First-principles data

With PBEsol on r2SCAN+rVV10 geometries, we obtain for anatase TiO2 ((112) film at -3% biaxial strain, space group C2/c, the ideal anatase cell's axes a ≤ b) (remark: not checked against measurements) an average Born effective charge of Ti along the a axis of 6.57 e, an average Born dynamical charge of Ti along b of 6.57 e, a Born effective charge along c averaged over all Ti ions of 5.70 e, an average Born effective charge of O along the a axis of -3.28 e, an average Born dynamical charge of O along b of -3.28 e and a Born effective charge along c averaged over all O ions of -2.85 e.
With binary-encounter-Bethe (BEB) theory on Hartree-Fock orbitals with an ωB97M-V threshold, we obtain for gaseous TiCl3(OEt) (name: trichloro(ethoxo)titanium) (remark: not checked against measurements; Hartree-Fock's electronic state may differ from DFT's) a peak electron-impact total ionization cross section (TICS) of 18.0 Å² and an electron ionization (EI) cross-section peak energy of 78 eV.
With HSE06 ΔSCF on r2SCAN+rVV10 geometries, we obtain for a Hf atom (in Cl2Hf; bonded to 2 Cl, and to 2 O of the surface) of the adsorbed product of the step O-H* + O-HfCl3* → (O)2HfCl2* + HCl (earlier: HfCl4 binds at O-H and loses Cl as HCl) on α-cristobalite SiO2(101) with 4.9 single silanols per nm² (coverage 0.61 per nm²) (remark: not checked against measurements; the product may have lower forms; less sure for a transition metal in a compound) a ΔBE(Hf 4f7/2) vs. gas-phase HfCl4 (reference Hf bonded to 4 Cl) of -0.95 eV.
Calculations on the reaction ScCp2Cl* + Al(N(CH3)2)2* → ScCp2* + Al(N(CH3)2)2Cl* on Al/Sc-terminated Al3Sc(111) with r2SCAN+rVV10//rev-vdW-DF2 (remark: this method puts whole depositions too far uphill) yield an energy of reaction with all species adsorbed separately of -0.10 eV.
Calculations on interstitial S (S_{i}) diffusion in monoclinic hafnia (path: the lowest for long-range travel within one plane, charge +2) with r2SCAN meta-GGA (remark: a rival form or path lies close; not checked against measurements) yield a pressure derivative of the migration barrier, dE_m/dP of 11.1 Å3, a rate of change of the diffusion barrier with equibiaxial tensile strain in the (001) plane of 88 meV/% and a strain derivative of the migration barrier for uniaxial stress along [100] (tensile strain positive) of -62 meV/%.
With r2SCAN-D4/SMD//B3LYP-D4, we obtain for the aqueous cleavage of the Si-Si bond of Si(BH3⁻)(SiH3)(OH)-SiH3 (a cluster model of silicon with boron) by HF (3 further explicit waters, etchant at 1 mol/L, direct path with no adduct) (remark: this method missed its lab check; the change with temperature is unreliable) a log10 of the per-bond transition state theory rate in s⁻¹ at 80 °C in 1 M etchant of -3.4.
With HSE06 hybrid DFT, we obtain for the Va_{Ga} defect in zinc blende gallium phosphide (F-43m, cubic) (in its lowest form at each charge) (remark: not checked against measurements) a lowest principal elastic dipole moment at charge -1 and EF = Ev (positive sign: defect expands the lattice) of -6.2 eV, a middle of the three eigenvalues of the elastic dipole P, charge state q = -1, Fermi level pinned at the VBM, P > 0 for expansion of -6.1 eV and a largest eigenvalue of the defect force-dipole tensor at charge -1, with the Fermi level at the valence band edge (positive when the defect expands the lattice) of -1.1 eV.
With binary-encounter-Bethe (BEB) theory on Hartree-Fock orbitals with an ωB97M-V threshold, we obtain for gaseous InF3(C2H4) (name: (ethylene)trifluoroindium) (remark: not checked against measurements) a total electron impact ionisation cross-section at 200 eV of 9.48 Å², a total electron impact ionisation cross-section at 500 eV of 6.21 Å² and a total electron impact ionisation cross-section at 1000 eV of 3.95 Å².
Calculations on the O_{N} defect in β-silicon nitride (on the N site with 3 Si neighbours at a mean 1.74 Å, net spin 1 μB at charge -2 and 0 μB at charge -3, in a metastable form at charge -3) with HISS + one-dimensional multiphonon theory with HSE06 coupling (remark: it has rearranged away from the named sites; one charge is never the lowest (negative U); the repulsion is overstated; such values missed their lab check badly, and real capture can be far faster) yield a direct multiphonon electron capture cross-section at room temperature, charge state -2 of 2e-20 cm².
With PBEsol + transition-state theory with r2SCAN vibrations, we obtain for CuAl (C2/m) (0.2 at.% excess Cu, cell with β = 125°) (remark: the same calculation in r2SCAN missed its lab check on diffusion in compounds; leaves out a mechanism that could be faster; a lower path may exist) an activation energy for net-transport (not tracer) diffusion of Al along the a axis at 300 °C of 1.70 eV, a log₁₀ of the a-axis Al diffusivity for net mass transport (not the tracer diffusivity) in cm²/s at 100 °C of -25.0, a log₁₀ of the a-axis Al diffusivity for net mass transport (not the tracer diffusivity) in cm²/s at 300 °C of -16.9 and a log₁₀ of the a-axis Al diffusivity for net mass transport (not the tracer diffusivity) in cm²/s at 400 °C of -14.7.
With RPBE on rescaled rev-vdW-DF2 geometries, we obtain for the Si-terminated NbSi2(10-12) surface with one Si atom at 1.9 Å depth replaced by Ni (remark: the same calculation in rev-vdW-DF2 missed its lab check on pure metals) an energy of substituting an atom from ferromagnetic solid nickel for silicon, with the removed atom going to solid silicon of 0.98 eV and a segregation energy relative to the equivalent site 4.1 Å below the surface (negative if this site is favored) of -0.26 eV.
With r2SCAN+rVV10, we obtain for polar orthorhombic (Pca21) ZrO2 with Ti on 6.25% of the cation sites ((001) film at +2% biaxial strain, one quasi-random Zr30Ti2O64 cell, uniform polarization reversal with oxygen crossing the cation planes, through Pbcm) a mean displacement of the anion sublattice relative to the cation sublattice of 0.780 Å and an effective charge per anion over the polarization reversal path of -2.07 e.
With optB88-vdW//r2SCAN+rVV10, we obtain for an inhibitor layer of aniline (bound by aniline → aniline*) on bare Pt(111) (1.67 nm² cell) (remark: r2SCAN+rVV10 missed its lab check on layers' densities and losses) a reaction energy per newly adsorbed molecule as the surface density rises from 0 to 0.6 molecules/nm² of -2.19 eV, a reaction energy per newly adsorbed molecule as the surface density rises from 0.6 to 1.2 molecules/nm² of -1.71 eV, a reaction energy per newly adsorbed molecule as the surface density rises from 1.2 to 1.8 molecules/nm² of -1.23 eV and a reaction energy per newly adsorbed molecule as the surface density rises from 1.8 to 2.4 molecules/nm² of -0.59 eV.
With ωB97M-V//ωB97X-D3(BJ), we obtain for the gas-phase dissociative ionization e⁻ + SnEt3 → SnEt2 + C2H5⁺ + 2 e⁻ (remark: not checked against measurements) a 0 K thermochemical threshold energy of 9.52 eV.
Calculations on O vacancy (V_O) in an MIM stack of amorphous HfO2 with TiN(111) electrodes, 5.2 more O atoms/nm² (1.3 Å from the electrode's outer plane at interface 1, at a site bonded to 1 Hf + 3 Ti, 8.6×10¹³ per cm²) with r2SCAN meta-GGA (remark: one site in one model; the defect moves or rebonds away from this site) yield a Bader electron transfer from the defect to the electrode of 1.33 and a nearest Ti-Ti distance spanning the vacancy of 2.85 Å.
With LAK on r2SCAN geometries, we obtain for an O atom (neighbours Ga at 1.86 Å (which has 5 O), Ga at 1.86 Å (5 O), Ga at 1.90 Å (5 O); H at 2.23 Å; 2.23 Å from the defect) at interstitial H (charge 0; as unbonded H; nearest metals Ga at 2.4 Å, Ga at 2.7 Å, Ga at 2.8 Å, Ga at 2.9 Å and Ga at 3.0 Å) in amorphous Ga2O3 (remark: a learned potential made the glass; this form is never the stable one in HSE06) a one-third of the trace of the ¹⁷O hyperfine tensor of -51.8 MHz, a smallest-magnitude principal value of the ¹⁷O hyperfine tensor of -40.0 MHz, a ¹⁷O HFC tensor principal value of intermediate magnitude of -40.0 MHz and an oxygen-17 principal hyperfine parameter A of largest magnitude of -75.5 MHz.
Calculations on an O atom (bonded to 1 In and 2 Ga at 1.88 to 2.04 Å) in amorphous indium gallium zinc oxide with an atomic ratio of In:Ga:Zn = 1:2:1 (defect-free, quenched sample 4) with HSE06 on r2SCAN geometries (remark: such values missed their lab check; a learned potential made the glass) yield an oxygen-17 quadrupolar coupling C_Q of 3.74 MHz.
With r2SCAN+rVV10, we obtain for polar orthorhombic ZrO2 (space group 29) with cation-site Mg at 6.25% and compensating O vacancies on 3.12% of the O sublattice ((111) film at 0% biaxial strain, one quasi-random Zr30Mg2O62 cell) a cell volume per cation of 33.68 Å3, a mean polar off-site displacement of the anion sublattice from fluorite of 0.233 Å and a σin-plane, mean (+ tensile, − compressive) of -1.3 GPa.
With RPBE//rev-vdW-DF2, we obtain for decomposition of adsorbed Ru(CH3)Cl3 to adsorbed RuCl3 and adsorbed CH3 on the Ru(0001) surface (remark: this method puts whole depositions too far uphill) an energy of reaction with all species adsorbed separately of 0.05 eV.
With harmonic transition-state theory on optB88-vdW//rev-vdW-DF2, we obtain for the reaction cyclo[C(CH2CH3)CH2CH2CHCH]* → EtCpH* + H* on Ni/Si-terminated NiSi(010) (axes b < a < c) (EtCpH: 1-ethylcyclopentadiene) (remark: the same calculation in rev-vdW-DF2 missed its lab check on barriers) a log10(k1/s⁻¹), forward step, T = 200 °C of 8.1, a log10(k1/s⁻¹), forward step, T = 300 °C of 8.9, a log10(k1/s⁻¹), forward step, T = 400 °C of 9.5 and a log10 of the reverse rate coefficient in s⁻¹ per surface site at 300 °C, for unit coverages of the reacting species of 3.6.
With r2SCAN+rVV10, we obtain for Ge-substituted wurtzite Al0.67Sc0.33N (cation-site fraction 6.25%) with compensating cation vacancies (cation-site fraction 2.08%) (stress-free, one quasi-random Al28Sc16Ge3N48 cell) a mean Born effective charge of Al, ⊥ c of 2.65 e, a mean c-axis Born effective charge of Al of 2.75 e, a mean Born effective charge of Sc, ⊥ c of 3.03 e, a mean c-axis Born effective charge of Sc of 3.29 e, a mean Born effective charge of Ge, ⊥ c of 3.18 e and a mean c-axis Born effective charge of Ge of 3.39 e.
Calculations on substitutional Bi on the Al site in alpha-Al₂O₃ (#167) (q = -2) with r2SCAN meta-GGA yield a 3-atom average of the O net atomic charge (Bader) at 2.2 Å from the defect center of -1.58 e, a 3-atom average of the O net atomic charge (Bader) at 2.8 Å from the defect center of -1.65 e, an Al Bader charge (one atom, 2.8 Å from the defect center) of 2.45 e, a 3-atom average of the O net atomic charge (Bader) at 3.0 Å from the defect center of -1.70 e, a 5-atom average of the Al net atomic charge (Bader) at 3.0 Å from the defect center of 2.51 e and an Al Bader charge (one atom, 3.2 Å from the defect center) of 2.52 e.
With HSE06 (relaxed in HSE06), we obtain for interstitial H in amorphous InGaZnO4 (168-atom sample no. 6) (remark: a learned potential made the glass; the activation energy is too high, to judge by measurements) a migration energy for long-range transport measured from the global-minimum site, charge state +1 of 1.39 eV.
Calculations on the gas-phase reaction HI → H + I with RPBE//PBE0-D3(BJ) (remark: not checked against measurements) yield a ΔrH(298 K) of 278.6 kJ/mol.
Calculations on the reaction AlH* + F* + SiH4(g) → AlH2* + SiH3F(g) at a top Al atom (originally bonded to 5 F) on five-coordinate site of α-AlF3(01-12) (1.92 nm² cell) with HSE06-D3(BJ)//r2SCAN+rVV10 (remark: not checked against measurements; a state may be metastable) yield a reaction energy of the ligand's uptake of 1.06 eV.
Calculations on CH3F adsorbed on Si-terminated tetragonal MoSi2(112) with r2SCAN+rVV10//rev-vdW-DF2 (remark: the same calculation in rev-vdW-DF2 missed its lab check on binding energies) yield a Gibbs free energy change on adsorption (harmonic) at 200 °C and 10 Pa of 0.72 eV, a Gibbs free energy change on adsorption (harmonic) at 300 °C and 10 Pa of 0.91 eV and a Gibbs free energy change on adsorption (harmonic) at 400 °C and 10 Pa of 1.10 eV.
With RPBE on rescaled r2SCAN geometries, we obtain for the substitutional Cl-F pair (both on Cu sites) in copper (Fm-3m, cubic) (108-site supercell) (remark: the same calculation in r2SCAN missed its lab check on indium's pairs in Cu and Ag; the two sharing one site, which wasn't tried, may be lower) an Eb of the most stable configuration found (Eb > 0 for attraction) of 0.679 eV.
With r2SCAN+rVV10 with HSE06 band edges, we obtain for the Ti_{i} defect in monoclinic arsenic selenide (remark: a lower state may be missing; such peaks were too low in GaN) an emission peak energy for radiative hole capture in charge state +1 of 1.02 eV.
Calculations on a pair of neutral Ni and Zn atoms in vacuum (lowest electronic state found, spin-unrestricted) with scalar-relativistic r2SCAN yield a spin-squared expectation value ⟨S²⟩ at 0.25 Å of 2.02, a spin-squared expectation value ⟨S²⟩ at 0.3 Å of 2.00, a spin-squared expectation value ⟨S²⟩ at 0.35 Å of 0.00, a spin-squared expectation value ⟨S²⟩ at 0.4 Å of 0.00, a spin-squared expectation value ⟨S²⟩ at 0.45 Å of 0.00 and a spin-squared expectation value ⟨S²⟩ at 0.5 Å of 0.00.
Calculations on RhCl(PF3)2/RhSi(011) (MnP-type, Si-terminated, axes b < a < c) with detailed balance with unit sticking on RPBE//rev-vdW-DF2 (remark: the same calculation in rev-vdW-DF2 missed its lab check on binding energies) yield a log10(k_des/s⁻¹) at 200 °C of -7.8, a log10(k_des/s⁻¹) at 300 °C of -3.4 and a log10(k_des/s⁻¹) at 400 °C of -0.3.
Calculations on the gas-phase reaction Pt(CO)3(PEt3) → Pt(CO)3 + PEt3 with a collision-limit estimate on ωB97M(2)//PBE0-D3(BJ) (remark: not checked against measurements) yield an upper bound on log10(k∞/s⁻¹) at 200 °C of 4.5, an upper bound on log10(k∞/s⁻¹) at 300 °C of 7.1 and an upper bound on log10(k∞/s⁻¹) at 400 °C of 9.0.
Calculations on Ag in place of one W atom 4.4 Å below the W(110) surface with rev-vdW-DF2 yield a height of the silver atom over the uppermost atoms of the pristine surface of -4.43 Å, a distance of Ag from the ideal lattice position of 0.01 Å, a nearest-neighbor Ag–W distance of 2.78 Å, a Bader charge on Ag of -0.50 e and a largest shift in a host atom's position of 0.04 Å.